First-principles data

Calculations on Sc2Mg2Ni3 (R-3m) with DFT (r2SCAN) yield an imaginary part of the interband dielectric function at 0.5 eV of 50, an imaginary part of the interband dielectric function at 0.75 eV of 39, an imaginary part of the interband dielectric function at 1 eV of 46, an imaginary part of the interband dielectric function at 1.25 eV of 27, an imaginary part of the interband dielectric function at 1.5 eV of 22 and an imaginary part of the interband dielectric function at 2 eV of 13.
With DFT (r2SCAN), we obtain for Rh₂Ga₃ (I4/mmm) an imaginary part of the interband dielectric function at 0.5 eV of 47, an imaginary part of the interband dielectric function at 0.75 eV of 34, an imaginary part of the interband dielectric function at 1 eV of 32, an imaginary part of the interband dielectric function at 1.25 eV of 26, an imaginary part of the interband dielectric function at 1.5 eV of 20 and an imaginary part of the interband dielectric function at 2 eV of 13.
With DFT (r2SCAN), we obtain for Sc₂GeP (Cmcm) an imaginary part of the interband dielectric function at 3 eV of 13 and an imaginary part of the interband dielectric function at 5 eV of 9.3.
Calculations on Zn₂Sn (Imm2) with DFT (r2SCAN) yield an imaginary part of the interband dielectric function at 0.5 eV of 100, an imaginary part of the interband dielectric function at 0.75 eV of 93, an imaginary part of the interband dielectric function at 1 eV of 65, an imaginary part of the interband dielectric function at 1.25 eV of 67, an imaginary part of the interband dielectric function at 1.5 eV of 47 and an imaginary part of the interband dielectric function at 2 eV of 29.
With DFT (r2SCAN), we obtain for Cu₄Au₃Zn (Immm) an imaginary part of the interband dielectric function at 0.5 eV of 86, an imaginary part of the interband dielectric function at 0.75 eV of 42, an imaginary part of the interband dielectric function at 1 eV of 38, an imaginary part of the interband dielectric function at 1.25 eV of 14, an imaginary part of the interband dielectric function at 1.5 eV of 7.0 and an imaginary part of the interband dielectric function at 2 eV of 6.6.
With DFT (r2SCAN), we obtain for Y₃Ni₄ (Immm) an imaginary part of the interband dielectric function at 0.5 eV of 60, an imaginary part of the interband dielectric function at 0.75 eV of 40, an imaginary part of the interband dielectric function at 1 eV of 33, an imaginary part of the interband dielectric function at 1.25 eV of 30, an imaginary part of the interband dielectric function at 1.5 eV of 28 and an imaginary part of the interband dielectric function at 2 eV of 24.
Calculations on TlAgSbBr6 (P-31c) with r2SCAN+rVV10 yield an imaginary part of the interband dielectric function at 0.5 eV of 13, an imaginary part of the interband dielectric function at 0.75 eV of 7.8, an imaginary part of the interband dielectric function at 1 eV of 1.2, an imaginary part of the interband dielectric function at 1.25 eV of 0.75, an imaginary part of the interband dielectric function at 1.5 eV of 0.51 and an imaginary part of the interband dielectric function at 2 eV of 0.81.
With DFT (r2SCAN), we obtain for TaPd₁₂Zn₃ (P4/mmm) an imaginary part of the interband dielectric function at 0.5 eV of 81, an imaginary part of the interband dielectric function at 0.75 eV of 70, an imaginary part of the interband dielectric function at 1 eV of 37, an imaginary part of the interband dielectric function at 1.25 eV of 27, an imaginary part of the interband dielectric function at 1.5 eV of 29 and an imaginary part of the interband dielectric function at 2 eV of 30.